First-principles data

| crystal | symmetry | system | method | remark | density of states within about 0.4 eV of the Fermi level [states/eV per atom] |
|---|---|---|---|---|---|
| orthorhombic V15Co | Cmmm | neutral missing vanadium atom (site 3 of 7), supercell of 32 atoms | SOGGA | - | 1.405 |
| orthorhombic La2RuN3 | Immm | neutral missing La atom, supercell of 30 atoms | DFT-PBEsol | - | 0.691 |
| Ca2LaRh | Cmcm | - | r²SCAN+rVV10 | - | 0.718 |
| monoclinic Ba2InTe4 | P21/m | neutral Te-on-In antisite, supercell of 28 atoms | DFT-HSE06 | doubtful: the cells may differ in a second way, such as a distortion that only some of them made, so their differences needn't come from the stated change | 0.106 |